Simulation summary

CaCd2Cs2S4 (space group C2/m, #12), neutral sulfur vacancy (3-fold site), periodic cell with 36 atoms / r2SCAN / average outward breathing displacement of the defect's nearest neighbours: -0.327 Å / displacement d_max of the most displaced host atom: 0.467 Å
Al4Ga3N7 (space group C2/m, #12), neutral gallium vacancy (site 2 of 2), periodic cell with 42 atoms / r2SCAN / average outward breathing displacement of the defect's nearest neighbours: 0.096 Å / displacement d_max of the most displaced host atom: 0.110 Å
Ag3Cu2Al5 (space group Cm), neutral Ag-on-Al antisite (next to 5 Ag, 6 Al and 1 Cu), 30-atom cell / r2SCAN / average outward breathing displacement of the defect's nearest neighbours: 0.016 Å / displacement d_max of the most displaced host atom: 0.102 Å
RuAgO3 (space group Pmmm), neutral Ag vacancy, 30-atom cell / r2SCAN / average outward breathing displacement of the defect's nearest neighbours: 0.255 Å / displacement d_max of the most displaced host atom: 0.277 Å